First-principles data

With transition-state theory on optB88-vdW//r²SCAN+rVV10, we obtain for HfCl4 adsorbed on a full inhibitor layer of (dimethylamino)trimethylsilane (bound by SiMe3(NMe2) + H* → SiC3H9* + C2H7N; 2.5 per nm²), less one molecule per cell, on amorphous HfO2 with 6.7 OH per nm² (1.19 nm² cell, gas at 10 Pa) (remark: not checked against measurements; one patch of a glass that a learned potential made; with estimated vibrations) a log10 θ_mol,eq (fractional, non-reactive) at 250 °C of 0.0.
With transition-state theory on ωB97M-V//r²SCAN+rVV10, we obtain for aniline adsorbed on hydroxylated monoclinic ZrO2(-111) facet bearing 4.5 bridging OH groups per square nanometer (surface cell area 1.33 nm², p = 10 Pa) (remark: not checked against measurements; includes a rearrangement of the surface) a log10 θ_mol,eq (fractional, non-reactive) at 250 °C of 0.0.